Crystal & Space group & System & Theory & Result \\
\hline
orthorhombic YF3 & Pnma & interstitial Y & hybrid DFT (HSE06) & transition level above valence band (0/-1) 9.46 eV; transition level below conduction band (0/-1) 0.78 eV; transition level above valence band (-1/-2) 9.49 eV; transition level below conduction band (-1/-2) 0.75 eV; transition level above valence band (-2/-3) 9.91 eV; transition level below conduction band (-2/-3) 0.33 eV \\
Ta₂CSe₂ & P3̄m1 & - & r²SCAN+rVV10 & layer strain when freed 0.0 %; layer spacing in the crystal 9.05 Å; shortest contact between layers 3.74 Å \\